First-principles data

HSE06, of the electrons alone, at long wavelengths predicts that Y<sub>2</sub>O<sub>2</sub>(O<sub>2</sub>) (C2/m) has a birefringence of 0.116 and an optical index n of 1.904.

In the lab, KClO3 (P21/m) shows a size of the birefringence of 0.115 (at 589 nm) and a refractive index of 1.409 (monoclinic, at 589 nm, lower of two listed indices). HSE06, of the electrons alone, at long wavelengths gives monoclinic potassium chlorate (P2<sub>1</sub>/m) a birefringence of 0.100 and an optical index n of 1.449.